{"compound": "amorphous SiO2 with 4.1 OH groups/nm²", "system": "C atom (in C3H7ClSi; bonded to 2 H and 2 C) of the adsorbed product of the step O-H* + O-Si(nPr)Cl2* → (O)2Si(nPr)Cl* + HCl (earlier: Si(nPr)Cl3 binds at O-H and loses Cl as HCl), coverage 0.69 per nm²", "method": "r²SCAN+rVV10", "remark": "one small patch, and a learned potential made the glass; the surface is metastable, as it has a lower form; the product may have lower forms", "bond length C-H [Å]": 1.09, "shortest bond length C-C [Å]": 1.52, "longest bond length C-C [Å]": 1.54, "height above the adsorbate-free surface's top heavy atom [Å]": 1.9}